First-principles data

hybrid DFT (HSE06) gives Al$_{Mg}$-H$_{i}$ in MgO in Fm$\bar{3}$m, #225 a spin magnetic moment in the +2 charge state of 0 Bohr magnetons and a spin magnetic moment in the 0 charge state of 0 Bohr magnetons.